First-principles data

* cubic boron nitride, point defect N$_{B}$, charge -1, spin 1/2, about Cs symmetry, nucleus: B with 4 N at 1.54 to 1.56 Å, 4.23 Å from the atom with the most spin, mean of 2 alike: PBEsol on HSE06 geometries isotropic ¹¹B hyperfine coupling a 2.94 MHz, axial ¹¹B hyperfine coupling b (A∥ = a + 2b) 0.90 MHz, quadrupole coupling eQVzz/h of ¹¹B 0.17 MHz, net spin on the atom (in its Voronoi cell) 0.004 electrons